Simulation summary

crystal, space group, case, functional, volume [Å³ per atom]
Al6Co5Pt, Cmmm, under an applied pressure of 2 GPa, r²SCAN, 12